Simulation summary

Ca2CuLa2S12Sb4 (P1), (100) surface by r2SCAN meta-GGA -> surface energy 0.39 J/m2
CdMgO5Zn3 (Pna21), (100) surface by r2SCAN meta-GGA -> surface energy 1.08 J/m2
F24P7Pt2Sb (R3m), (01-12) surface by r²SCAN+rVV10 -> surface energy 0.11 J/m2
BeNa2Se4Si (C2/c), (101) surface by r2SCAN meta-GGA -> surface energy 0.18 J/m2
HfTiAl2 (I4/mmm), (111) surface by r2SCAN meta-GGA -> surface energy 1.93 J/m2
Li4Ta3NbO12 (R3), (10-17) surface by r2SCAN meta-GGA -> surface energy 1.32 J/m2
Ni4O7 (P3m1), (10-12) surface by r2SCAN meta-GGA -> surface energy 0.47 J/m2
AgAl13Na2Te20 (P1), (01-1) surface by r2SCAN meta-GGA (remark: may be polar) -> surface energy 0.21 J/m2
BaLa2Te5Zn (I4/mcm), (102) surface by r2SCAN meta-GGA -> surface energy 0.41 J/m2
Co3NiSi4 (R3), (3-1-21) surface, no spin by r2SCAN meta-GGA -> surface energy 1.86 J/m2
AlW3 (Pm-3n), (111) surface by r2SCAN meta-GGA -> surface energy 3.46 J/m2
AsB2P (I-42d), (110) surface by r2SCAN meta-GGA -> surface energy 1.83 J/m2
CdSc2Se4 (Fd-3m), (100) surface by r²SCAN+rVV10 (remark: may be polar) -> surface energy 0.77 J/m2
B2SiTaTi2 (Cmcm), (021) surface by r2SCAN meta-GGA -> surface energy 2.64 J/m2
ZrMnZn4 (F-43m), (111) surface by r2SCAN meta-GGA -> surface energy 1.22 J/m2
LaO4RbSi (Pnma), (001) surface by r2SCAN meta-GGA -> surface energy 0.77 J/m2
ordered Hf1.5Zr0.5O3 (Cmm2), (001) surface by DFT-LDA -> surface energy 1.61 J/m2
gamma-Ni2O4Si, (310) surface by r²SCAN+U -> surface energy 1.91 J/m2
AgAl2LiO8Zn4 (Pm), (100) surface by r2SCAN meta-GGA -> surface energy 1.05 J/m2
Al16Mg13 (I-43m), (100) surface by r2SCAN meta-GGA -> surface energy 0.74 J/m2
Al2GeNiO6 (Pna21), (120) surface by r²SCAN+U -> surface energy 1.58 J/m2
Nb3W2Si3C (C2/m), (010) surface by r²SCAN+rVV10 -> surface energy 2.57 J/m2
BaO2Y2 (I4/mmm), (103) surface by r²SCAN+rVV10 -> surface energy 0.72 J/m2
B2Fe5Si (I4/mcm), (110) surface by r2SCAN meta-GGA -> surface energy 2.43 J/m2
SrLaGaTiO6 (R3), (01-15) surface by r2SCAN meta-GGA -> surface energy 1.21 J/m2
GeMnZr (Pnma), (112) surface by r2SCAN meta-GGA -> surface energy 1.75 J/m2
O5Ta2 (Fm-3m), (111) surface by r2SCAN meta-GGA (remark: perhaps lowered by a distortion) -> surface energy 0.58 J/m2
AlIn5Rh3Te (Fmm2), (311) surface by GGA-PBEsol -> surface energy 1.09 J/m2
BiIn8 (I4/mmm), (301) surface by r²SCAN+rVV10 -> surface energy 0.48 J/m2
SSeTi (Imma), (101) surface by r2SCAN meta-GGA -> surface energy 0.54 J/m2
Na5WSbSe8 (C2), (021) surface by r2SCAN meta-GGA -> surface energy 0.17 J/m2
CdN2Si (Pna21), (110) surface by r2SCAN meta-GGA (remark: may be polar) -> surface energy 1.92 J/m2